Calculated properties

Calculations on CsCl-type PdAl (+1.2% equibiaxial strain in (001)) with r2SCAN (remark: doubtful: the k-mesh, or the interpolation on it, may be too coarse; without LO-TO splitting) yield a highest zone-center phonon of 235 cm⁻¹.